[ωB97M-V//ωB97X-D3(BJ)] gas-phase dissociation WOF4(OMe2)⁺ (in loosely held pieces) → WOF4⁺ + Me2O (remark: not checked against measurements): 0 K dissociation energy = 3.36 eV
[ωB97M-V//ωB97X-D3(BJ)] C3F6⁻(g) → C2F3⁻(g) + CF3(g), parent molecule: hexafluoropropene (remark: not checked against measurements): 0 K dissociation energy = 2.65 eV